DFT results

Q: What does r2SCAN give for an O vacancy (charge +1; the missing O was bonded to 1 In, 1 Ga and 2 Zn; nearest metals Ga at 1.9 Å, Zn at 2.0 Å, In at 2.5 Å, Zn at 2.6 Å and Zn at 3.3 Å) in InGaZnO4 in the amorphous state (remark: not checked against measurements; a learned potential made the glass; it may ionize in a larger cell; this form is never the stable one in HSE06)?
A: The square root of the second central moment of the full EPR spectrum due to In, Ga and H hyperfine interactions is 58.4 mT, the residual In, Ga and H hyperfine-induced ESR width without the dominant nucleus (SD of the full spectrum about its centre) is 38.0 mT and the PR_spin (fraction of cell, ≈170 atoms) is 0.073.